Relaxed structures from a DFT study of these cases:
- C on O's site with added H near the interface of amorphous SiO2 on amorphous InGaZnO4 (model 2)
- C on O's site near the interface of amorphous SiO2 on amorphous InGaZnO4 (model 2)

They can include metastable forms and reference structures, such as a clean host or a free molecule. Learned potentials proposed many of the starting structures, and made any amorphous part.

A periodic cell (CGa20HIn20O149Si35Zn20, charge +3), relaxed in r2SCAN:
246
Lattice="11 0 0 0 11 0 0 0 26.7144" pbc="T T T"
O 3.481 9.108 -0.001
In 8.443 5.91 0.101
Zn 9.049 1.177 0.184
O 7.019 1.555 0.158
Zn 10.768 3.556 0.537
O 7.227 4.057 0.592
O 6.66 6.979 0.699
Zn 5.891 0.249 0.877
O 6.748 9.536 0.883
O 9.74 10.536 0.938
Ga 2.555 10.51 1.018
Zn 2.731 7.581 1.133
O 9.727 7.767 1.187
O 4.253 0.006 1.745
Zn 2.412 2.508 1.666
O 3.951 6.244 1.694
O 9.648 2.427 1.837
O 1.503 9.139 1.777
O 1.093 4.053 1.954
O 1.648 0.812 2.12
O 9.136 5.333 2.091
In 8.471 9.192 2.162
Zn 10.736 6.577 2.292
Zn 10.606 0.643 2.383
In 7.928 3.433 2.538
In 5.746 6.618 2.561
O 3.496 3.232 3.049
O 1.471 6.787 3
In 2.826 5.185 3.118
O 6.673 1.952 3.322
O 7.495 7.608 3.415
Ga 4.625 10.191 3.386
O 9.009 10.708 3.506
In 0.032 3.444 3.621
O 6.802 5.037 3.636
Ga 1.705 8.55 3.576
O 3.604 8.677 3.715
Ga 8.536 5.972 3.809
O 6.412 10.119 3.777
Zn 4.883 2.302 3.96
Zn 1.987 0.718 4.17
Ga 7.452 0.593 4.32
O 0.234 1.532 4.272
O 3.922 0.534 4.448
O 9.203 4.025 4.377
O 4.48 6.155 4.433
O 10.056 6.78 4.449
O 1.026 9.904 4.645
O 1.571 4.502 5.031
Zn 6.971 8.619 5.1
Zn 10.162 10.982 5.105
Ga 5.813 5.074 5.312
Ga 3.785 7.614 5.445
O 8.664 1.23 5.602
O 4.681 3.526 5.601
O 1.861 7.661 5.631
In 0.351 6.158 5.941
Ga 2.835 3.428 5.973
O 5.086 8.9 5.983
O 6.766 6.697 6.137
O 8.362 9.477 6.188
O 6.191 0.874 6.256
O 2.479 1.618 6.301
In 9.076 3.132 6.33
O 7.131 4.186 6.427
Ga 1.197 9.34 6.491
In 4.351 10.941 6.466
O 0.011 10.804 6.905
O 9.696 5.195 7.038
O 4.071 6.577 7.086
Zn 7.871 0.282 7.223
Zn 6.168 2.619 7.157
Ga 0.939 1.313 7.334
Ga 7.904 5.767 7.27
O 2.772 9.788 7.333
O 10.905 2.812 7.359
Zn 5.661 7.676 7.486
Ga 9.226 8.818 7.624
O 0.034 8.327 7.711
O 2.811 3.864 7.773
O 8.077 2.155 8.111
Ga 3.003 5.657 8.186
O 1.168 6.013 8.23
Zn 0.092 4.364 8.446
O 8.516 7.302 8.413
O 4.535 0.487 8.65
Zn 3.401 2.201 8.69
O 8.472 10.074 8.844
O 5.432 2.972 8.937
O 1.72 1.129 9.029
O 7.118 5.403 9.003
O 5.511 8.669 9.06
In 3.631 9.631 9.227
Ga 0.723 7.611 9.337
Ga 5.68 4.593 9.73
Ga 8.676 2.613 9.752
O 3.947 5.409 9.813
Ga 8.685 6.112 9.877
O 2.541 7.815 9.854
O 9.466 4.344 9.952
Zn 9.883 10.648 10.055
O 10.092 1.534 10.242
In 7.113 9.037 10.25
O 1.251 3.773 10.327
In 5.404 1.329 10.411
Ga 0.9 1.928 10.428
O 10.527 6.717 10.541
O 0.201 9.257 10.611
O 3.662 2.451 10.869
Ga 3.032 4.122 10.932
O 7.462 2.089 11.127
O 3.481 10.462 11.174
Zn 10.92 4.801 11.311
O 7.947 7.183 11.27
Ga 3.426 7.082 11.377
O 6.16 10.608 11.428
O 5.927 4.613 11.554
O 8.709 9.883 11.585
O 5.183 7.72 11.76
In 1.611 10.105 11.934
In 9.81 8.182 12.019
O 1.052 1.159 12.085
O 2.842 5.465 12.157
In 7.814 0.454 12.587
Zn 6.814 3.323 12.634
In 6.498 6.292 12.634
O 2.719 8.274 12.694
In 4.642 9.546 12.69
C 10.701 5.093 13.215
H 9.803 5.703 13.324
O 6.402 1.709 13.572
O 7.746 4.745 13.675
O 0.602 9.399 13.674
In 0.351 2.014 13.833
O 10.216 3.798 13.946
O 0.684 5.718 13.925
Zn 1.258 7.573 13.942
O 9.342 7.603 13.935
O 9.462 0.671 14.021
O 4.837 5.96 14.102
In 2.811 5.212 14.269
O 5.372 10.482 14.314
O 2.053 3.263 14.546
O 6.81 7.402 14.604
Si 5.539 1.001 14.794
Si 8.816 4.23 14.794
O 1.363 0.663 14.905
O 4.105 1.708 14.967
O 8.106 9.662 15.003
Si 8.289 8.043 15.063
Si 0.953 10.154 15.134
Si 5.39 6.895 15.309
O 8.229 2.903 15.443
Si 9.254 10.752 15.393
O 2.304 6.868 15.483
O 4.512 8.215 15.575
Si 3.06 2.668 15.699
O 9.353 5.241 15.91
O 2.175 9.421 15.863
O 10.558 9.952 15.911
O 3.862 4.087 16.098
O 6.348 1.26 16.183
Si 3.025 8.109 16.248
O 8.832 0.658 16.633
Si 7.786 1.872 16.621
O 8.506 7.525 16.576
O 5.487 6.037 16.661
O 2.384 2.146 17.026
Si 9.023 6.121 17.249
Si 4.696 4.786 17.347
O 3.165 7.943 17.812
O 7.971 2.595 18.032
O 5.781 3.806 17.989
O 7.917 5.305 18.09
O 10.28 6.404 18.197
O 0.454 0.893 18.271
Si 1.737 1.891 18.476
O 3.673 5.207 18.497
Si 7.275 3.919 18.639
O 1.234 3.284 19.115
O 9.861 9.858 19.314
O 2.867 1.201 19.413
Si 2.704 8.101 19.358
O 1.149 7.699 19.457
Si 10.745 0.207 19.567
Si 10.876 6.732 19.687
O 3.076 9.59 19.799
Si 3.804 5.524 20.107
O 7.357 3.846 20.234
O 9.78 1.265 20.338
O 3.535 7.095 20.289
O 0.24 5.326 20.419
Si 2.582 10.974 20.451
Si 1.242 4.049 20.55
O 5.276 5.255 20.634
O 9.818 7.576 20.581
O 0.98 10.889 20.589
Si 9.309 9.109 20.685
O 2.726 4.611 20.866
O 7.708 9.139 20.99
Si 6.436 4.469 21.421
O 0.927 2.95 21.7
Si 9.319 0.73 21.808
O 3.28 0.237 21.868
O 7.704 0.642 21.916
O 9.831 10.142 21.872
O 5.565 10.014 22.2
Si 7.166 10.113 22.202
O 5.778 3.261 22.264
O 7.241 5.504 22.326
O 9.984 1.667 22.934
Si 4.38 10.8 22.963
Si 0.44 2.359 23.125
O 8.736 7.474 23.349
O 9.576 5.059 23.393
Si 8.212 5.943 23.541
O 5.03 1.107 23.665
Si 5.329 2.689 23.684
O 7.749 9.804 23.693
O 1.346 1.287 23.974
O 3.727 9.877 24.119
O 3.937 3.39 24.196
O 0.485 3.564 24.187
O 0.912 6.08 24.245
Si 8.8 8.747 24.346
Si 10.755 4.962 24.465
O 3.23 7.336 24.749
O 6.487 3.017 24.784
O 10.252 9.244 24.778
O 7.558 5.724 24.974
Si 3.956 8.714 25.215
Si 2.048 6.4 25.345
O 5.554 8.461 25.362
Si 1.181 1.302 25.597
Si 3.445 3.557 25.718
O 8.12 8.285 25.778
O 2.713 4.984 25.91
O 10.238 4.964 26.031
O 10.768 1.877 26.157
O 2.372 2.371 26.241
O 1.487 10.839 26.218
Si 6.375 3.024 26.397
Si 6.675 8.324 26.491
O 1.315 7.189 26.561
O 4.746 3.226 26.693
In 10.996 9.037 26.676

A periodic cell (CGa20HIn20O149Si35Zn20, charge +4, net moment 1 μB), relaxed in r2SCAN:
246
Lattice="11 0 0 0 11 0 0 0 26.7144" pbc="T T T"
In 8.351 5.817 0.023
Zn 9.029 1.179 0.169
O 6.991 1.483 0.198
Zn 10.793 3.552 0.502
O 7.223 3.972 0.558
O 6.575 6.901 0.677
Zn 5.849 0.159 0.855
O 6.721 9.467 0.873
O 9.714 10.554 0.938
Zn 2.747 7.626 1.034
Ga 2.545 10.497 1.039
O 9.731 7.844 1.181
Zn 2.474 2.475 1.67
O 3.864 6.301 1.727
O 1.559 9.081 1.815
O 4.236 10.98 1.793
O 9.682 2.429 1.854
O 1.136 4.037 1.916
O 9.1 5.365 1.996
O 1.633 0.798 2.141
Zn 10.726 6.645 2.221
In 8.458 9.227 2.169
Zn 10.584 0.61 2.4
In 7.939 3.452 2.53
In 5.66 6.705 2.581
O 3.564 3.239 3.029
In 2.802 5.164 3.087
O 1.344 6.754 3.28
O 7.386 7.698 3.347
O 6.706 2.025 3.423
In 0.035 3.34 3.531
Ga 4.641 10.228 3.458
O 9.03 10.737 3.528
O 6.784 5.086 3.583
Ga 8.442 6.076 3.648
Ga 1.77 8.576 3.606
O 3.647 8.692 3.807
O 6.426 10.187 3.857
Zn 4.902 2.345 4.043
Zn 1.999 0.677 4.171
O 9.262 4.059 4.296
O 9.865 7.012 4.26
Ga 7.488 0.648 4.382
O 0.293 1.516 4.375
O 3.912 0.566 4.529
O 4.474 6.183 4.499
O 1.063 9.868 4.717
O 1.6 4.488 4.905
Zn 7.046 8.663 5.158
Zn 10.179 10.905 5.168
Ga 5.896 5.146 5.308
In 0.383 6.24 5.364
Ga 3.839 7.635 5.573
O 8.736 1.236 5.658
O 4.748 3.63 5.675
O 1.899 7.657 5.82
Ga 2.897 3.658 5.992
O 6.855 6.765 6.049
O 5.175 8.9 6.08
O 8.531 9.471 6.222
O 6.268 0.947 6.305
In 9.141 3.177 6.266
O 7.271 4.265 6.391
O 2.642 1.861 6.489
In 4.491 10.925 6.511
Ga 1.269 9.37 6.629
O 9.925 5.325 6.739
O 0.131 10.899 6.936
Ga 8.114 5.887 7.095
Zn 6.239 2.726 7.223
O 4.082 6.678 7.249
Zn 7.956 0.35 7.295
Ga 0.998 1.434 7.325
O 10.894 2.889 7.398
O 2.86 9.906 7.39
Zn 5.772 7.596 7.633
O 2.564 4.238 7.73
Ga 9.343 8.813 7.712
Zn 0.371 4.618 7.995
O 0.166 8.491 7.965
O 8.044 2.307 8.139
Zn 3.435 2.331 8.377
Ga 2.922 5.956 8.419
O 8.713 7.196 8.377
O 4.608 0.618 8.692
O 6.769 5.727 8.673
O 5.214 3.125 8.926
O 1.134 6.109 8.945
O 8.577 10.141 8.856
O 1.81 1.417 9.04
O 5.625 8.791 9.11
In 3.751 9.775 9.293
Ga 5.615 4.739 9.695
Ga 0.849 7.902 9.669
Ga 8.617 2.814 9.79
Ga 8.162 6.095 9.876
O 2.768 7.979 9.891
O 9.304 4.609 9.964
O 3.948 5.548 10.002
Zn 9.974 10.818 10.065
O 10.049 1.739 10.201
In 7.201 9.269 10.301
Ga 0.833 2.13 10.375
In 5.252 1.434 10.537
O 0.372 9.577 10.624
O 1.433 3.841 10.69
Zn 0.026 5.173 10.867
O 7.371 2.246 11.108
O 8.086 7.451 11.13
Ga 3.135 4.269 11.205
O 6.612 5.041 11.239
O 3.616 10.772 11.23
O 0.161 7.057 11.276
Ga 3.647 7.232 11.415
O 6.223 10.748 11.483
O 4.461 3.099 11.646
O 8.815 10.125 11.635
O 5.364 7.81 11.942
O 1.037 1.317 11.976
In 1.727 10.338 12.066
In 9.838 8.408 12.176
O 2.873 5.742 12.326
Zn 6.414 3.5 12.515
In 7.834 0.706 12.575
O 2.853 8.534 12.646
In 4.747 9.685 12.748
In 6.853 6.499 12.768
H 9.727 5.522 12.923
C 10.585 4.871 13.111
Zn 1.411 7.245 13.332
O 6.376 1.846 13.626
O 0.623 5.402 13.658
O 8.834 7.365 13.717
O 0.378 8.902 13.655
In 0.392 1.9 13.818
O 10.086 3.673 13.754
O 7.621 4.7 13.757
O 9.499 0.738 14.058
O 1.501 0.151 14.188
O 4.915 5.779 14.158
In 2.915 5.043 14.344
O 5.58 10.498 14.385
O 2.023 3.12 14.575
Si 5.577 1.039 14.827
Si 8.757 4.151 14.763
O 6.67 7.45 14.843
O 8.27 9.584 14.938
Si 0.906 9.839 14.919
O 4.051 1.551 14.99
Si 8.21 7.976 15.087
O 2.126 6.708 15.254
Si 5.288 6.777 15.381
Si 9.273 10.771 15.393
O 8.306 2.822 15.491
O 4.321 8.044 15.568
Si 3.029 2.514 15.736
O 9.438 5.151 15.822
O 2.047 9.236 15.834
O 10.667 10.156 15.873
O 6.292 1.366 16.248
O 3.823 3.909 16.172
Si 2.816 7.876 16.16
O 8.664 7.457 16.534
O 8.711 0.542 16.66
Si 7.778 1.842 16.674
O 5.339 5.952 16.757
O 2.178 1.922 16.925
Si 9.101 6.013 17.181
Si 4.651 4.647 17.422
O 2.855 7.607 17.721
O 5.8 3.726 18.026
O 7.927 5.238 17.97
O 8.017 2.552 18.08
O 10.326 6.247 18.177
O 0.308 0.793 18.269
Si 1.615 1.751 18.441
Si 7.305 3.89 18.633
O 3.583 4.966 18.553
O 1.205 3.171 19.085
O 2.774 1.048 19.326
Si 2.591 7.93 19.293
O 9.748 9.718 19.306
Si 10.652 0.053 19.558
O 1.053 7.581 19.599
O 3.018 9.44 19.611
Si 10.798 6.58 19.714
Si 3.723 5.389 20.134
O 7.387 3.888 20.225
O 3.491 6.972 20.211
Si 2.516 10.791 20.337
O 9.734 1.121 20.367
O 0.135 5.16 20.433
Si 1.171 3.909 20.541
O 9.678 7.409 20.545
O 0.92 10.68 20.514
O 5.197 5.141 20.658
Si 9.216 8.958 20.679
O 2.625 4.518 20.915
O 7.622 9.008 21
Si 6.423 4.44 21.411
O 0.866 2.778 21.662
O 3.207 0.058 21.759
Si 9.275 0.58 21.831
O 7.658 0.52 21.929
O 9.765 9.983 21.871
O 5.498 9.913 22.174
Si 7.096 10 22.199
O 5.835 3.208 22.271
O 7.197 5.527 22.28
Si 4.301 10.718 22.887
O 9.952 1.511 22.96
Si 0.394 2.244 23.111
O 9.53 4.988 23.353
O 8.762 7.41 23.358
Si 8.181 5.896 23.499
O 4.921 1.057 23.553
Si 5.306 2.614 23.652
O 7.653 9.694 23.701
O 1.327 1.213 23.986
O 0.442 3.494 24.126
O 3.666 9.823 24.078
O 3.937 3.355 24.184
O 0.876 6.017 24.244
Si 8.752 8.689 24.343
Si 10.715 4.891 24.419
O 6.454 2.862 24.786
O 3.184 7.297 24.783
O 10.177 9.267 24.77
O 7.481 5.643 24.907
Si 3.93 8.687 25.183
O 5.523 8.423 25.347
Si 2.002 6.343 25.351
Si 1.158 1.26 25.603
Si 3.43 3.509 25.7
O 8.089 8.177 25.775
O 2.682 4.928 25.908
O 10.188 4.905 25.983
O 10.753 1.86 26.154
O 2.366 2.313 26.235
O 1.435 10.799 26.259
Si 6.344 2.934 26.394
Si 6.638 8.253 26.482
O 1.271 7.14 26.579
In 10.949 9.054 26.641
O 4.721 3.179 26.692
O 3.479 9.139 26.68

A periodic cell (CGa20HIn20O149Si35Zn20, charge +2, net moment 1 μB), relaxed in r2SCAN:
246
Lattice="11 0 0 0 11 0 0 0 26.7144" pbc="T T T"
O 3.478 9.1 0.005
O 7.015 1.554 0.144
In 8.447 5.912 0.116
Zn 9.049 1.173 0.195
Zn 10.752 3.55 0.552
O 7.223 4.057 0.59
O 6.662 6.985 0.699
Zn 5.9 0.262 0.906
O 6.755 9.544 0.88
O 9.742 10.53 0.944
Ga 2.553 10.508 1.024
Zn 2.717 7.57 1.15
O 9.718 7.759 1.191
O 4.253 0.003 1.742
Zn 2.396 2.504 1.674
O 3.957 6.231 1.679
O 9.621 2.413 1.812
O 1.491 9.141 1.774
O 1.078 4.042 1.963
O 1.649 0.807 2.122
O 9.132 5.32 2.092
In 8.465 9.19 2.176
Zn 10.723 6.573 2.317
Zn 10.596 0.65 2.398
In 7.919 3.417 2.542
In 5.744 6.607 2.56
O 3.514 3.239 3.014
O 1.486 6.79 2.952
In 2.83 5.182 3.119
O 6.66 1.927 3.306
O 7.498 7.59 3.414
Ga 4.62 10.182 3.382
O 8.993 10.71 3.508
O 6.793 5.021 3.631
Ga 1.702 8.542 3.581
In 0.042 3.467 3.66
O 3.603 8.667 3.692
Ga 8.531 5.95 3.818
O 6.41 10.102 3.761
Zn 4.872 2.292 3.954
Zn 1.976 0.722 4.191
O 0.21 1.53 4.243
Ga 7.427 0.585 4.346
O 3.923 0.523 4.445
O 9.184 4.012 4.372
O 4.475 6.147 4.421
O 10.075 6.742 4.432
O 1.01 9.908 4.631
O 1.569 4.51 5.022
Zn 6.964 8.605 5.096
Zn 10.146 10.974 5.108
Ga 5.799 5.057 5.31
Ga 3.782 7.605 5.437
O 8.665 1.229 5.603
O 4.664 3.514 5.582
O 1.862 7.665 5.584
Ga 2.821 3.424 5.971
In 0.341 6.179 5.989
O 5.084 8.887 5.969
O 6.754 6.68 6.125
O 6.203 0.858 6.223
O 2.438 1.613 6.247
O 8.367 9.465 6.156
In 9.066 3.131 6.338
O 7.109 4.169 6.424
Ga 1.187 9.341 6.474
In 4.356 10.927 6.462
O 0.006 10.8 6.907
O 9.668 5.189 7.04
O 4.063 6.561 7.069
Zn 7.882 0.277 7.228
Zn 6.171 2.594 7.168
Ga 0.93 1.315 7.332
O 10.911 2.824 7.333
Ga 7.879 5.753 7.274
O 2.766 9.773 7.309
Zn 5.651 7.661 7.483
O 0.018 8.277 7.639
Ga 9.21 8.799 7.604
O 2.821 3.851 7.766
O 8.078 2.15 8.109
Ga 3.001 5.648 8.189
O 1.161 5.995 8.184
O 8.483 7.298 8.408
Zn 0.073 4.353 8.465
O 4.529 0.475 8.619
Zn 3.41 2.201 8.7
O 8.474 10.071 8.814
O 5.432 2.945 8.942
O 1.724 1.14 9.014
O 7.111 5.378 9.006
O 5.513 8.668 9.044
In 3.625 9.612 9.212
Ga 0.721 7.613 9.31
Ga 5.677 4.564 9.74
Ga 8.677 2.595 9.759
O 3.946 5.383 9.809
O 2.555 7.768 9.802
O 9.466 4.324 9.948
Ga 8.682 6.094 9.87
Zn 9.9 10.626 10.024
O 10.104 1.516 10.221
In 7.121 9.022 10.241
O 1.247 3.772 10.32
In 5.383 1.288 10.422
Ga 0.907 1.921 10.431
O 10.525 6.69 10.49
O 0.232 9.24 10.537
O 3.646 2.433 10.862
Ga 3.029 4.109 10.942
O 7.47 2.079 11.131
O 3.49 10.461 11.15
Zn 10.926 4.806 11.311
O 7.947 7.151 11.277
Ga 3.41 7.072 11.361
O 6.177 10.584 11.44
O 5.904 4.59 11.566
O 8.741 9.869 11.565
O 5.168 7.702 11.754
In 1.606 10.094 11.907
In 9.81 8.143 12.001
O 1.064 1.162 12.094
O 2.836 5.455 12.159
In 7.847 0.445 12.574
Zn 6.811 3.303 12.633
In 6.48 6.281 12.632
O 2.686 8.259 12.658
In 4.64 9.54 12.678
C 10.689 5.101 13.215
H 9.785 5.706 13.311
O 6.42 1.686 13.579
O 7.73 4.74 13.685
O 0.694 9.497 13.733
In 0.355 2.022 13.832
O 0.66 5.74 13.933
Zn 1.189 7.618 13.924
O 9.483 0.672 14.038
O 10.209 3.809 13.951
O 9.373 7.623 13.967
O 4.829 5.981 14.121
In 2.785 5.264 14.271
O 5.306 10.489 14.333
O 2.045 3.305 14.561
O 6.822 7.409 14.62
Si 5.532 1.003 14.793
Si 8.807 4.23 14.794
O 1.35 0.76 15.026
O 4.122 1.766 14.963
O 8.121 9.668 15.035
Si 8.302 8.05 15.079
Si 0.999 10.226 15.198
Si 5.399 6.913 15.32
Si 9.279 10.755 15.409
O 8.227 2.904 15.453
O 2.272 6.947 15.462
O 4.52 8.229 15.596
Si 3.061 2.704 15.698
O 9.342 5.239 15.918
O 10.586 9.969 15.942
O 2.222 9.51 15.951
O 3.853 4.132 16.104
O 6.346 1.249 16.187
Si 3.027 8.15 16.253
O 8.84 0.662 16.646
Si 7.782 1.865 16.621
O 8.508 7.527 16.599
O 5.5 6.057 16.678
O 2.44 2.188 17.06
Si 4.697 4.809 17.35
Si 9.023 6.119 17.254
O 3.169 7.919 17.814
O 7.956 2.589 18.036
O 5.775 3.818 17.991
O 7.925 5.303 18.108
O 10.286 6.395 18.202
O 0.479 0.913 18.275
Si 1.761 1.913 18.484
O 3.681 5.22 18.514
Si 7.269 3.917 18.639
O 1.244 3.3 19.128
O 9.873 9.872 19.308
O 2.879 1.219 19.436
Si 2.707 8.105 19.352
O 1.15 7.708 19.461
Si 10.759 0.221 19.561
Si 10.881 6.737 19.686
O 3.079 9.6 19.779
Si 3.81 5.54 20.118
O 7.347 3.842 20.235
O 9.792 1.275 20.335
O 3.533 7.11 20.302
O 0.249 5.339 20.434
Si 2.589 10.977 20.45
Si 1.251 4.062 20.563
O 9.82 7.587 20.575
O 0.987 10.892 20.589
O 5.281 5.278 20.652
Si 9.318 9.121 20.677
O 2.734 4.625 20.882
O 7.716 9.151 20.983
Si 6.436 4.471 21.425
O 0.936 2.959 21.708
Si 9.329 0.738 21.804
O 3.286 0.221 21.872
O 7.713 0.65 21.913
O 9.839 10.151 21.867
O 5.578 10.016 22.206
Si 7.179 10.119 22.202
O 5.769 3.264 22.262
O 7.25 5.494 22.335
O 9.99 1.675 22.931
Si 4.387 10.796 22.969
Si 0.447 2.364 23.13
O 8.736 7.474 23.348
O 9.585 5.06 23.398
Si 8.22 5.942 23.549
O 5.033 1.109 23.663
Si 5.325 2.692 23.685
O 7.767 9.809 23.689
O 1.35 1.287 23.974
O 3.735 9.875 24.124
O 3.931 3.388 24.195
O 0.492 3.567 24.192
O 0.917 6.08 24.243
Si 8.808 8.745 24.349
Si 10.761 4.963 24.474
O 3.236 7.335 24.744
O 6.486 3.025 24.778
O 10.262 9.231 24.783
O 7.57 5.725 24.982
Si 3.959 8.712 25.225
Si 2.052 6.403 25.345
O 5.557 8.463 25.364
Si 1.183 1.301 25.6
Si 3.443 3.556 25.719
O 8.12 8.29 25.776
O 2.716 4.986 25.907
O 10.243 4.963 26.036
O 10.768 1.874 26.15
O 2.371 2.373 26.238
O 1.494 10.839 26.215
Si 6.375 3.025 26.394
Si 6.679 8.331 26.495
O 1.316 7.193 26.554
O 4.747 3.225 26.685
In 10.996 9.034 26.693

A periodic cell (CGa20HIn20O149Si35Zn20, charge +5), relaxed in r2SCAN:
246
Lattice="11 0 0 0 11 0 0 0 26.7144" pbc="T T T"
O 3.594 9.012 0.039
Zn 8.77 1.351 0.074
O 4.534 3.196 0.102
O 1.187 7.007 0.128
In 10.747 9.107 0.22
O 6.774 1.485 0.315
Zn 10.79 3.43 0.534
O 7.049 3.991 0.718
O 6.579 6.913 0.739
O 6.497 9.519 0.675
Ga 2.575 10.372 0.777
O 9.4 10.652 0.795
Zn 5.656 0.192 1.159
Zn 2.827 7.624 1.167
O 3.803 0.451 1.523
Zn 2.834 2.163 1.587
Zn 0.089 6.075 1.555
O 9.473 2.496 1.701
O 3.877 6.161 1.675
O 1.372 9.25 1.676
O 1.003 4.298 1.907
O 9.142 5.562 1.894
O 9.693 8.15 1.958
In 8.077 9.591 2.116
Zn 10.296 0.718 2.187
O 1.124 1.345 2.432
In 5.643 6.661 2.596
In 8.137 3.739 2.76
O 3.419 3.167 3.099
In 2.8 5.147 3.071
Ga 8.81 6.938 3.116
O 1.134 6.763 3.209
O 3.511 8.673 3.172
O 6.287 10.644 3.175
O 7.23 7.978 3.346
Ga 1.621 8.577 3.444
O 6.756 2.359 3.541
O 8.97 10.918 3.479
In 0.452 3.099 3.566
O 6.86 5.253 3.572
Ga 4.647 10.002 3.727
Zn 4.917 2.414 3.948
Zn 1.946 0.631 4.075
Ga 7.435 0.852 4.317
O 9.72 3.909 4.288
O 3.852 0.56 4.391
O 4.458 6.197 4.483
O 0.985 9.909 4.544
O 9.444 6.867 4.866
O 1.858 4.54 4.952
O 0.663 1.714 5.133
Zn 10.185 10.979 5.077
Ga 6.051 5.198 5.25
In 0.43 6.144 5.195
Zn 6.994 8.56 5.247
O 5.012 9.092 5.405
O 8.805 1.299 5.538
Ga 3.815 7.595 5.561
O 1.921 7.73 5.586
O 4.965 3.713 5.789
O 6.295 0.918 6.051
Ga 3.115 3.79 6.133
O 6.741 6.786 6.12
O 8.423 9.505 6.161
In 9.446 3.122 6.281
O 7.61 4.38 6.286
In 4.38 0.251 6.434
Ga 8.57 6.021 6.353
Ga 1.268 9.391 6.441
O 2.913 1.987 6.66
O 10.323 5.189 6.726
O 0.088 10.809 6.86
Ga 1.053 1.39 7.012
Zn 7.978 0.264 7.112
Zn 6.474 2.817 7.065
O 2.903 9.931 7.18
O 4.013 6.86 7.272
Ga 9.309 8.772 7.591
O 0.145 8.413 7.702
O 0.003 2.751 7.775
O 2.668 4.405 7.843
Zn 5.834 7.315 7.803
O 8.165 2.051 7.898
O 8.683 7.034 7.987
Zn 0.561 4.601 8.146
Ga 2.907 6.155 8.52
O 4.65 0.748 8.59
Zn 3.233 2.242 8.624
O 8.491 9.886 8.838
O 1.695 1.048 8.894
O 5.602 8.908 8.863
O 6.27 3.184 9.105
O 1.12 6.267 9.078
In 3.753 9.912 9.127
O 6.314 5.988 9.173
Ga 0.924 8.061 9.355
Ga 8.115 6.07 9.458
Ga 8.222 2.68 9.62
O 2.835 8.082 9.676
Ga 0.457 2.055 9.79
O 8.947 4.447 9.778
Ga 5.465 4.582 10.039
O 9.722 1.618 10.147
Zn 9.678 10.733 10.077
O 0.978 3.842 10.174
In 5.514 1.496 10.335
O 4.007 3.045 10.281
O 3.699 5.631 10.303
In 7.061 9.051 10.301
O 0.18 9.3 10.562
O 8.326 7.217 10.939
Ga 2.648 4.08 10.963
Zn 10.341 4.642 11
Ga 3.912 7.327 11.118
O 3.426 10.58 11.168
O 7.359 2.138 11.273
O 6.06 10.707 11.33
O 0.947 1.543 11.584
O 8.616 9.934 11.625
O 6.127 4.836 11.74
O 5.64 7.899 11.685
In 1.497 10.592 11.825
In 9.868 8.373 12.14
O 0.41 6.817 12.177
C 0.049 5.585 12.525
In 7.566 0.473 12.646
In 7.098 6.418 12.643
O 3.135 8.139 12.56
O 2.572 3.908 12.73
In 4.652 9.652 12.662
Zn 6.796 3.43 12.831
In 1.055 2.508 13.415
O 0.527 9.255 13.369
O 0.459 5.144 13.599
Zn 1.619 7.579 13.57
O 6.213 1.842 13.663
O 8.071 4.641 13.734
O 8.876 7.37 13.676
O 1.507 0.488 13.953
O 9.081 0.528 14.047
H 9.612 1.892 14.095
O 10.022 2.845 14.07
O 4.641 5.865 14.129
O 5.583 10.486 14.242
In 2.811 5.003 14.509
O 6.647 7.319 14.663
Si 0.975 10.179 14.712
Si 5.477 0.992 14.855
Si 8.982 3.909 14.881
O 3.949 1.5 15.036
Si 8.185 7.782 15.101
O 1.889 3.224 15.179
O 2.066 6.832 15.297
Si 5.239 6.771 15.316
O 8.251 9.367 15.26
Si 9.187 10.668 15.431
O 2.177 9.416 15.455
O 4.358 8.08 15.644
O 8.016 2.913 15.695
O 10.726 10.261 15.692
O 9.778 4.847 15.93
Si 3.112 2.501 15.983
Si 2.806 8.072 16.119
O 4.038 3.85 16.215
O 6.232 1.161 16.276
O 8.588 7.04 16.444
O 8.743 0.528 16.686
O 5.481 5.941 16.673
Si 7.681 1.729 16.761
Si 9.269 5.761 17.206
O 2.556 1.8 17.269
Si 4.79 4.682 17.427
O 2.666 7.959 17.682
O 5.876 3.775 18.126
O 8.206 4.931 18.075
O 10.403 6.321 18.19
O 7.862 2.273 18.251
O 0.435 0.807 18.408
O 3.653 5.081 18.471
Si 1.721 1.788 18.649
Si 7.371 3.723 18.753
O 1.227 3.252 19.112
Si 2.582 8.067 19.309
O 9.781 9.767 19.392
Si 10.688 0.096 19.666
O 2.773 1.194 19.719
O 1.103 7.592 19.715
O 2.986 9.558 19.719
Si 10.809 6.634 19.752
Si 3.762 5.5 20.056
O 3.62 7.098 20.056
O 7.379 3.784 20.345
O 9.726 1.163 20.428
O 0.077 5.202 20.476
Si 1.181 4.016 20.554
O 5.195 5.148 20.636
O 9.69 7.462 20.587
Si 2.495 10.84 20.564
O 0.896 10.72 20.702
Si 9.233 9.007 20.759
O 2.61 4.713 20.852
O 7.645 9.041 21.123
Si 6.398 4.465 21.442
O 0.922 2.889 21.696
Si 9.277 0.637 21.899
O 9.766 10.036 21.963
O 3.198 10.983 21.986
O 7.669 0.548 22.077
O 7.198 5.623 22.201
O 5.804 3.324 22.415
O 5.557 9.912 22.383
Si 7.155 10.012 22.353
O 9.957 1.617 22.984
Si 0.406 2.331 23.115
Si 4.353 10.733 23.057
O 9.422 4.928 23.432
O 8.8 7.393 23.433
Si 8.12 5.916 23.478
O 4.942 1.109 23.662
Si 5.265 2.681 23.767
O 7.752 9.688 23.851
O 1.311 1.267 23.982
O 0.454 3.567 24.16
O 3.853 3.372 24.257
O 3.724 9.851 24.269
O 0.69 6.109 24.396
Si 10.617 4.892 24.486
Si 8.817 8.629 24.467
O 7.3 5.679 24.827
O 2.985 7.328 24.878
O 6.345 2.955 24.958
O 10.265 9.089 24.97
Si 3.948 8.584 25.21
O 5.502 8.146 25.271
Si 1.857 6.339 25.472
Si 1.054 1.287 25.582
Si 3.298 3.52 25.748
O 2.554 4.933 25.948
O 8.126 8.101 25.898
O 10.62 1.844 26.086
O 10.087 4.859 26.058
O 2.224 2.338 26.266
O 1.325 10.841 26.264
Si 6.593 8.2 26.45
Si 6.173 2.943 26.566
In 8.126 5.614 26.654
